DFT results

hexagonal Co$_7$Pd$_2$ (P-62m, #189)
functional: GGA-PBEsol
bulk modulus: 218 GPa

monoclinic Zr$_{10}$PdPt (C2/m, #12)
functional: EAM (force field)
bulk modulus: 113 GPa

hexagonal TiWAlC (P-6m2, #187)
functional: PET-MAD-S 1.6 (machine-learned potential)
bulk modulus: 164 GPa

InAl4P4As (Imm2)
functional: GGA-PBEsol
bulk modulus: 80 GPa

rhombohedral CaHfCl$_6$ (R-3, #148)
functional: LDA
bulk modulus: 32 GPa

trigonal YbCd$_2$P$_2$ (P-3m1, #164)
functional: GGA-PBEsol
bulk modulus: 68 GPa

tetragonal La$_5$Ag$_4$Si (P4/mmm, #123)
functional: PET-OMAD-S (machine-learned potential)
bulk modulus: 57 GPa

tetragonal PdNiSi (P4/nmm, #129)
functional: vdW-DF2
bulk modulus: 136 GPa

orthorhombic CaLa$_3$Te$_4$ (Cmmm, #65)
functional: PET-MAD-S 1.6 (machine-learned potential)
bulk modulus: 50 GPa

2H-NbSe$_2$ (P6$_3$/mmc, #194)
functional: r2SCAN+D3(BJ)
remark: doubtful: a label or description may not fit the structure that was computed
bulk modulus: 47 GPa
lab value: bulk modulus 41 GPa

tetragonal RhTi$_4$Al$_5$ (P4/mmm, #123)
functional: HSE
bulk modulus: 132 GPa

tetragonal ScMnFe$_2$C (P4/mmm, #123)
functional: PET-OMat-S (machine-learned potential)
bulk modulus: 173 GPa

MnCoNi6 (Pmm2)
functional: SevenNet-l3i5 (machine-learned potential)
bulk modulus: 181 GPa

Rh2CoAl3 (Cmmm)
functional: SevenNet-0 (machine-learned potential)
bulk modulus: 173 GPa

cubic SiP$_2$
functional: r²SCAN
bulk modulus: 120 GPa
lab value: SiP2 (phase not stated): bulk modulus 128.4 GPa (298 K)

cubic HfMnRhGe (F-43m, #216)
functional: HSE
bulk modulus: 206 GPa

monoclinic CuS (C2/c, #15)
functional: r²SCAN
bulk modulus: 54 GPa

orthorhombic ordered W$_{0.5}$Mo$_{0.5}$Pt (Cmmm, #65)
functional: GGA-PBEsol
bulk modulus: 315 GPa

cubic Mg$_6$SnO$_8$ (Fm-3m, #225)
functional: r²SCAN
bulk modulus: 142 GPa

rhombohedral Al$_7$NP$_3$As$_3$ (R3m, #160)
functional: SevenNet-0 (machine-learned potential)
bulk modulus: 82 GPa

tetragonal Be$_4$ZnSe$_5$ (I-4m2, #119)
functional: GFN1-xTB (tight binding)
bulk modulus: 77 GPa

monoclinic Au$_2$SO$_3$ (P2$_1$/c, #14)
functional: SevenNet-0 (machine-learned potential)
remark: doubtful: it relaxed to a cell whose proportions differ from the given one's by over 8%
bulk modulus: 9 GPa

tetragonal LaGeBi$_2$ (P4/mmm, #123)
functional: r²SCAN
bulk modulus: 59 GPa

tetragonal Ga$_4$NPAs$_2$ (P-4m2, #115)
functional: GFN1-xTB (tight binding)
bulk modulus: 67 GPa

orthorhombic ordered LaLiHf$_{0.5}$Zr$_{0.5}$Pt$_2$ (C222, #21)
functional: SevenNet-0 (machine-learned potential)
bulk modulus: 82 GPa

trigonal TiPtS$_2$Se$_2$ (P-3m1, #164)
functional: r2SCAN+rVV10
bulk modulus: 40 GPa

tetragonal ScZr$_4$TiGe$_4$ (P4/m, #83)
functional: r²SCAN
bulk modulus: 127 GPa

TiWSe4 (P2/m)
functional: r2SCAN+rVV10
bulk modulus: 43 GPa

orthorhombic MnFe (Cmmm, #65)
functional: r²SCAN
remark: doubtful: it relaxed to a cell whose proportions differ from the given one's by over 8%
bulk modulus: 104 GPa

CaTiN2 (I-42d)
functional: MACE-MPA-0 (machine-learned potential)
remark: doubtful: the cell is unstable against strain in DFT
bulk modulus: 95 GPa

cubic MnCu$_2$Ga (Fm-3m, #225), starting from the Fm-3m structure
functional: MACE-MPA-0 (machine-learned potential)
bulk modulus: 113 GPa

cubic Li$_3$Mg (Fm-3m, #225), using the Li$_3$Tl cell parameters
functional: GGA-PBEsol
bulk modulus: 28 GPa